compound	space group	case	theory	result
Na2CdO2	I4/mmm	-	G0W0 from r2SCAN (with r2SCAN's spin-orbit coupling added)	calculated least direct gap by G0W0 with spin-orbit coupling 3.44 eV; calculated excess of the least direct gap over the band gap by G0W0 with spin-orbit coupling 0.15 eV
Hg6Cd11SnSe6S12(011) surface	P1	-	r2SCAN+rVV10	surface energy 0.35 J/m2
Pt2Zn	I4/mmm	-	r2SCAN	net magnetic moment 0.00 μB/atom
Ca2LaYGa2O8	Pmc2_1	-	r2SCAN	volume 12.4 Å³/atom
Rb2MgO2	P4_2/mbc	-	HSE06	net magnetic moment 0.00 μB/atom
Mn2Co3IrSi2	Pn-3m	-	r2SCAN	volume 11.7 Å³/atom
Sr4Sm4Ga3AlO16	P-1	-	r2SCAN	formation energy -3.09 eV/atom
Tl2GeO3	Cmc2_1	-	HSE06	least vertical distance from the electrons' band to the next, near its edge, in HSE06, up to 5 eV 0.97 eV
Ag2HfO3	P31m	elements: metals	r2SCAN	energy of the cheapest swap of two unlike atoms 3.07 eV
BaNbCN	P4/nmm	-	r2SCAN	bulk modulus 93 GPa
NaCa3Si8	R-3m	-	r2SCAN	density 2.27 g/cm³; energy above competing phases 11 meV/atom; cohesive energy 4.05 eV/atom; states at Fermi level 0.10 per eV per atom
Pd3Cu2Au10(001) surface	Cm	slab: large	r2SCAN	adsorption energy of H by r2SCAN -0.04 eV; adsorption energy of O by r2SCAN 1.71 eV; adsorption energy of H less that of O by r2SCAN -1.75 eV
LiCdZnTe3	P-3m1	(0001) surface	r2SCAN+rVV10	work function 6.26 eV
Li6Ba8Mg2NF23	I4/mmm	-	r2SCAN	shear modulus 47 GPa; Young's modulus 118 GPa
GaAl3N4	Cm	(10-1) surface	r2SCAN+rVV10	semilocal electron affinity 2.07 eV; semilocal ionisation energy 6.17 eV
PbSi17O36	I-4	-	r2SCAN	volume 15.2 Å³/atom